DFT results

a CuIr4(101) slab (I4/m, no. 87) (12.8 Å thick layer) was studied in r²SCAN, where its workfunction equals 4.88 eV.

Within GGA-PBEsol, a Ta10Ge7(11-20) slab (P-31m, no. 162) (7.7 Å thick layer) is found to have a workfunction of 4.22 eV.

Within GAM, the (001) surface of RbTiSe2 (C2/c) (5.5 Å film) is found to have a workfunction of 3.97 eV.

Within r²SCAN, a Zn2CuAg(100) slab (I-4m2, no. 119) (9.3 Å thick layer) is found to have a workfunction of 4.30 eV.

Within BLYP, an AuPdCs2O4(010) slab (Amm2, no. 38) (7.8 Å thick layer) is found to have a workfunction of 3.33 eV.

Within r²SCAN, a MgSrBa2(110) slab (P4mm, no. 99) (6.0 Å thick layer) is found to have a workfunction of 2.40 eV.

Within HSE, a Hf3Si(111) slab (Pm-3m, no. 221) (4.9 Å thick layer) is found to have a workfunction of 4.13 eV.

an AlAg2Mn2S6(110) slab (C2/m, no. 12) (9.7 Å thick layer) was studied in GGA-PBEsol, where its workfunction equals 5.52 eV.

Within GGA-PBEsol, a film, in (100) orientation, of TiWTa2C4 (thickness ~9 Å, V replacing the outermost Ti atoms) is found to have a workfunction of 3.88 eV.

an YB2C(100) slab (Pbam, no. 55) (13.4 Å thick layer) was studied in MS-B86bl, where its workfunction equals 2.79 eV.

Within HSE, a Nb3B4(010) slab (Immm, no. 71) (6.6 Å thick layer) is found to have a workfunction of 4.48 eV. Experimentally, Nb3B4 (Immm) has a work function of 3.89 eV (298 K).

a PtRh(101) slab (P4/nmm, no. 129) (10.2 Å thick layer) was studied in GGA-PBEsol, where its workfunction equals 5.32 eV.